| formula | space group | functional | remark | result |
|---|---|---|---|---|
| KGdTe2O8 | Cmcm | r2SCAN meta-GGA | - | electron DOS effective mass 0.35 m0; NC (300 K) 5.2e+18 cm^-3; energy of the next same-spin conduction band above the lowest conduction band 1.24 eV; absolute energy difference between the majority- and minority-spin conduction band edges 0.08 eV; effective mass of holes 2.3 m0; effective hole mass for density of states calculations 2.2 m0 |
| Mo3Ir5 | Amm2 | r2SCAN meta-GGA | - | maximum ρλ over the transport axes 13.1 ×10⁻¹⁶ Ω m² |
| La6MgTe8 | Fm-3m | r2SCAN+rVV10 | - | mean energy of the filled tellurium 5p states measured from the Fermi level -3.56 eV |
| Ag4Al | P2_13 | r2SCAN meta-GGA | - | plasma energy 3.55 eV; Fermi-surface rms average of vF 5.41 ×10⁵ m/s; ρλ 23.8 ×10⁻¹⁶ Ω m² |
| Ca3CuZn8 | R3m | r2SCAN meta-GGA | - | smallest zinc–zinc separation d_min 2.61 angstrom; nearest-neighbour Cu–Zn distance 2.81 angstrom; nearest-neighbour Ca–Zn distance 3.02 angstrom |
| Zr3Co2Cu3 | P-62m | r2SCAN meta-GGA | - | total magnetic moment per atom 0.0 Bohr magnetons per atom |
| Sc3NiRu2In3 | P-62m | r2SCAN meta-GGA | - | average Bader volume per Sc atom 11.3 Å³; average Bader volume per Ni atom 16.6 Å³; average Bader volume per Ru atom 25.2 Å³; average Bader volume per In atom 21.1 Å³ |
| Mn12Zn4CN3 | P4/mmm | r2SCAN meta-GGA | - | principal component of the electric field gradient at the carbon site -0.11 ×10²¹ V/m²; asymmetry parameter η of the C EFG tensor 0.00 |
| LaGaAl | Pnma | r2SCAN meta-GGA | - | maximum ρλ over the transport axes 38.1 ×10⁻¹⁶ Ω m² |
| BiHP4O12 | P-1 | r2SCAN meta-GGA | - | bulk modulus B 36 GPa |
| Y2ScMgN | P4/mmm | r2SCAN meta-GGA | - | principal component of the electric field gradient at the magnesium site 0.58 ×10²¹ V/m²; asymmetry parameter η of the Mg EFG tensor 0.00; unsigned quadrupole coupling constant (QCC) of Mg 2.81 MHz; highest NQR transition frequency for Mg 0.842 MHz; principal component of the electric field gradient at the nitrogen site -1.49 ×10²¹ V/m²; asymmetry parameter η of the N EFG tensor 0.00 |
| Ba6PtN | P-31m | r2SCAN+rVV10 | - | Ba 5p orbital occupancy per atom 6.0; mean energy of the filled barium 5p states measured from the Fermi level -14.28 eV; Pt 5d orbital occupancy per atom 9.5; mean energy of the filled platinum 5d states measured from the Fermi level -3.21 eV; N 2p orbital occupancy per atom 4.8; mean energy of the filled nitrogen 2p states measured from the Fermi level -2.02 eV |
| Cs2AuF6 | I4/mmm | HSE06 hybrid DFT | - | largest unsigned sphere-projected magnetic moment among gold sites 0.41 Bohr magnetons; largest unsigned sphere-projected magnetic moment among fluorine sites 0.14 Bohr magnetons |
| TiCoB | Pnma | r2SCAN meta-GGA | - | Fermi-level density of states 0.54 per eV per atom |
| Mn3GaC2 | P6_3/mmc | r2SCAN meta-GGA | - | plasma energy 3.04 eV; Fermi-surface rms average of vF 4.47 ×10⁵ m/s; ρλ 25.2 ×10⁻¹⁶ Ω m²; minimum plasma frequency 0.95 eV; largest principal plasma frequency 3.67 eV; ρλ product along the best axis 17.5 ×10⁻¹⁶ Ω m² |
| Y2Mg3Zn2 | C2/m | r2SCAN meta-GGA | - | CIELAB lightness 81; colour parameter a* 3; b* coordinate in CIELAB colour space 2; chroma in the CIE L*a*b* colour space 4 |
| TiCu4ZnGa2 | P4/mmm | r2SCAN meta-GGA | - | unscreened intraband plasma energy 4.91 eV; minimum unscreened ħω_p over polarizations 3.94 eV; lowest bulk plasmon energy 14.83 eV; Q_LSP (−ε′/ε″) at 633 nm 0.13; absorptance averaged over the solar spectrum in the opaque limit 38 %; daylight transmission at 10 nm thickness 19 % |
| Y5BiTe4 | I4/mmm | r2SCAN+rVV10 | - | CIELAB lightness 52; colour parameter a* 6; b* coordinate in CIELAB colour space -5; chroma in the CIE L*a*b* colour space 8 |
| SmCr2B6 | Immm | r2SCAN meta-GGA | metallic, and in good metals electrons carry most of the heat | B/G 1.09; longitudinal sound velocity 8.51 km s⁻¹; S-wave velocity VS 5.47 km s⁻¹; average elastic wave velocity vm 6.01 km s⁻¹; T_Debye 848 K; glass limit of κ_lat 2.4 W/m·K |
| C16H8Cl3Cu2N4S4Se4 | P-1 | r2SCAN+rVV10 | - | unscreened intraband plasma energy 0.81 eV; minimum unscreened ħω_p over polarizations 0.25 eV; lowest bulk plasmon energy 0.73 eV; transparency window width above the plasmon energy 0.64 eV; absorptance averaged over the solar spectrum in the opaque limit 83 %; daylight transmission at 10 nm thickness 71 % |
| sodium closo-dodecaborate | P2_1/c | r2SCAN meta-GGA | - | avg. Bader charge (Na) 0.90 e; avg. Bader charge (B) 0.50 e; avg. Bader charge (H) -0.65 e |
| Nb6FeGa2 | P-62m | r2SCAN meta-GGA | - | optical reflectivity R at 450 nm 54 %; optical reflectivity R at 550 nm 55 %; optical reflectivity R at 633 nm 58 %; optical reflectivity R at 650 nm 58 % |
| La2Ir12P7 | P-6 | r2SCAN meta-GGA | - | P 3p orbital occupancy per atom 3.4; mean energy of the filled phosphorus 3p states measured from the Fermi level -6.27 eV |
| Ba6TlSb2I3 | C2/m | r2SCAN+rVV10 | - | total magnetic moment per atom 0.0 Bohr magnetons per atom |